DFT results

With r2SCAN ΔSCF on HSE06 geometries, we obtain for a Si atom (bonded to 2 O at 1.65 to 1.66 Å, 1 C at 2.07 Å and 1 Si at 2.46 Å; 1.4 Å from the defect's centre; 1.5 Å into the amorphous SiO2 from the interface at the C face (000-1) of 4H-SiC) at an O vacancy (charge 0; 2.3 Å into the amorphous SiO2 from the interface at the C face (000-1) of 4H-SiC) in a stack of nitrogen-containing SiO$_2$ on the ±(0001) surfaces of 4H-SiC (remark: atoms' shifts narrowly missed their lab check; one small model of the interface; the frozen core made Si's shifts 12% too large in test molecules; includes this model's interface dipole) a core-level Si 2p binding-energy shift (relative to the mean line inside the 4H-SiC without the defect) of 1.72 eV.
With r2SCAN ΔSCF on HSE06 geometries, we obtain for a Si atom (bonded to 4 Si at 2.37 to 2.61 Å; 2.1 Å from the defect's centre; 6.6 Å into the Si0.75Ge0.25 from the interface) at a Ge vacancy (charge -2; 7.7 Å into the Si0.75Ge0.25 from the interface) in a stack of SiO$_2$/Si$_{0.75}$Ge$_{0.25}$(001) strained to Si (remark: atoms' shifts narrowly missed their lab check; one small model of the interface; the alloy is an ordered stand-in; the frozen core made Si's shifts 12% too large in test molecules) a core-level Si 2p binding-energy shift (relative to the same atom without the defect) of -0.92 eV.
With r2SCAN ΔSCF on HSE06 geometries, we obtain for a Si atom (bonded to 1 P at 2.29 Å and 3 Si at 2.33 to 2.36 Å; bonded to the added P; 2.5 Å into the Si from the interface) at a Si dangling bond (backed by two Si and one O) with P in place of the Si (charge 0; 1.1 Å into the Si from the interface) in a stack of Si(001)–SiO$_2$ interface (remark: atoms' shifts narrowly missed their lab check; one small model of the interface; the frozen core made Si's shifts 12% too large in test molecules) a core-level Si 2p binding-energy shift (relative to the mean line inside the Si without the defect) of -0.02 eV.
With PBEsol ΔSCF on HSE06 geometries, we obtain for a Si atom (bonded to 2 O at 1.62 to 1.63 Å, 1 N at 1.72 Å and 1 Si at 2.43 Å; 1.2 Å from the defect's centre; 0.2 Å into the amorphous Si3N4 from the interface) at an O vacancy (charge 0; 0.3 Å into the amorphous Si3N4 from the interface) in a stack of Si$_3$N$_4$ with an overlayer of SiO$_2$ (remark: atoms' shifts narrowly missed their lab check; one small model of the interface; the frozen core made Si's shifts 12% too large in test molecules) a core-level Si 2p binding-energy shift (relative to the same atom without the defect) of -0.70 eV, an initial-state part of the Si 2p shift (relative to the same atom without the defect) of -0.20 eV and a final-state (screening) part of the Si 2p shift (relative to the same atom without the defect) of -0.50 eV.